Computed values

Task: estimate the HSE06 (relaxed in HSE06) result for the N_O defect in amorphous InGaZnO4 with a low mass density of 5.24 g cm⁻³ (at an O site originally bonded to Ga at 1.82 Å, Ga at 1.89 Å, Zn at 2.03 Å, Fermi level at the conduction band minimum, against ½N2 and ½O2) (remark: a learned potential made the glass; not checked against measurements, and a related check on crystals missed; one site in one model).
Answer: energy required to form the defect in charge state +1 6.21 eV, energy required to form the defect in charge state 0 4.69 eV and energy required to form the defect in charge state -1 3.81 eV

Task: estimate the optB88-vdW//rev-vdW-DF2 result for SiHOC(CH3)(CHC(CH3)(O)) adsorbed on Ru(10-11) (remark: the same calculation in rev-vdW-DF2 missed its lab check; some starts fell apart, so it may be short-lived).
Answer: formation energy relative to CH4(g), H2O(g), SiH4(g) and H2(g) 1.58 eV

Task: estimate the rev-vdW-DF2 result for CCCHO on the (321) surface of molybdenum (remark: this method missed its lab check).
Answer: formation energy relative to CH4(g), H2O(g) and H2(g) 1.90 eV